Simulation summary

With PBE, we obtain for ordered Sc0.875In0.125N in P2/m (pressure: 3 GPa) a hole mass (harmonic mean over directions) of 0.430 m_e.

With r2SCAN, we obtain for Ti2ZrHfO8 in Cm (shear strain of +3.38% between the [010] and [100] directions) (remark: doubtful) a hole mass (harmonic mean over directions) of 5.878 m_e.